Computed values

LAK on r2SCAN geometries gives an O atom (bonded to 2 In and 1 Zn at 1.97 to 2.06 Å) in low-density amorphous structure of InGaZnO₄ at 5.24 grams per cubic centimetre (defect-free, quenched sample 2) (remark: such values missed their lab check; a learned potential made the glass) a C_Q(¹⁷O) of 4.43 MHz.